First-principles data

PBE predicts that a free-standing 2D crystal of GeS (germanium monosulfide) (uniaxially strained in-plane by +2.4%, normal to a shortest lattice vector, remaining dimensions unchanged) has a valence band maximum below the vacuum level of 4.72 eV.
HSE06@PBE gives beta-Hg2MoO4 (P21/c) a computed smallest valence-to-conduction band gap at the same k-point of 2.912 eV.
PBEsol gives a free-standing 2D crystal of HgZnBr$_{4}$ (using the CdZnBr$_{4}$ cell parameters) a computed smallest valence-to-conduction band gap at the same k-point of 2.160 eV.
vdW-DF-cx predicts that rhombohedral MgZn$_{4}$S$_{3}$Se$_{2}$ (R3m) (remark: without LO-TO splitting) has a top zone-centre optical mode of 365 cm⁻¹.